Calculated properties

monoclinic HfO2 in P2_1/c, #14, Sn–Sr complex (Sn_Hf–Sr_Hf), charge -1, spin 1/2, about C1 symmetry, nucleus: Hf with 7 O at 1.98 to 2.33 Å, 2.19 Å from the atom with the most spin
functional: DD-PBE0 on HSE06 geometries
remark: this charge is never the stable one
net spin on the atom (in its Voronoi cell): -0.014 electrons

4H-SiC in P63mc, Be on Si's site, 4H polytype, charge 0, spin 1, on the hexagonal site of Si, about Cs symmetry, nucleus: Si with 4 C at 1.87 to 1.90 Å, 1.87 Å from the atom with the most spin, mean of 2 alike, the higher in isotropic coupling's size of 2 such
functional: PBEsol on HSE06 geometries
net spin on the atom (in its Voronoi cell): 0.010 electrons